DFT results

Formula & Symmetry & Functional & Calculated E_gap [eV] \\
\hline
Ga3Al3P4N2 & P3m1, No. 156 & r2SCAN & 0.3 \\